DFT results

Calculations on a surface Ru atom (bonded to 6 Al and 4 Ru, and to Cl of the adsorbate; level with the adsorbate-free surface's top heavy atom; one of 3 alike) beside reacted MoOCl4 (split into Cl3MoO (on Al and Ru) and Cl (on Al and Ru)) on clean RuAl(110) (surface concentration Γ = 1.00 nm⁻²) with r2SCAN ΔSCF on r2SCAN+rVV10 geometries (remark: its lab check passed, but had no case like this; other products may be lower) yield a binding energy offset of the ruthenium 3d5/2 photoemission peak from the substrate's own peak of -0.05 eV, an initial-state component of the Ru 3d5/2 binding energy shift with respect to the substrate line of 0.07 eV and a final-state component of the Ru 3d5/2 CLS (referenced to the substrate line) of -0.12 eV.